Calculated properties

[transition-state theory on r²SCAN+rVV10] Si0.5Ge0.5(100) terminated with OH on the Si atom and H on the Ge atom of every dimer, on alternate sides of the row, reaction MoCl5 → MoCl4* + Cl* (opening one of the surface's Si-Ge bonds), 1.22 nm² surface unit cell, gas-phase pressure of 10 Pa (remark: this method missed its lab check on sticking probabilities; one random arrangement of the alloy; the product can fall back, so it assumes a further step that takes 1 s; with estimated vibrations): lg(r_net / s⁻¹) per site, competing pathways excluded, T = 150 °C = 0.2, lg(r_net / s⁻¹) per site, competing pathways excluded, T = 250 °C = 2.5, lg(r_net / s⁻¹) per site, competing pathways excluded, T = 350 °C = 2.2, lg(r_net / s⁻¹) per site, competing pathways excluded, T = 450 °C = 0.0
[transition-state theory on HSE06-D3(BJ)//r²SCAN+rVV10] amorphous HfO2 surface bearing 6.7 OH groups per nm², reaction Hf(NEtMe)4 → HfC12H32N4(H)* (in which the surface's O-H bond parts, with what it took from the surface in brackets; Hf(NEtMe)4 = tetrakis(ethylmethylamido)hafnium) at a full inhibitor layer of aniline (bound by aniline + OH* → C6H6N* + H2O; 4.2 per nm²), 1.19 nm² surface unit cell, gas-phase pressure of 10 Pa (remark: not checked against measurements; a product has no bond to the surface, and might desorb; a surface atom is drawn up, over an unknown barrier; an unconfirmed saddle; crowded by its periodic images; one patch of a glass that a learned potential made; the product can fall back, so it assumes a further step that takes 1 s; with estimated vibrations): lg(r_net / s⁻¹) per site, competing pathways excluded, T = 150 °C = -30.9, lg(r_net / s⁻¹) per site, competing pathways excluded, T = 250 °C = -28.5, lg(r_net / s⁻¹) per site, competing pathways excluded, T = 350 °C = -26.9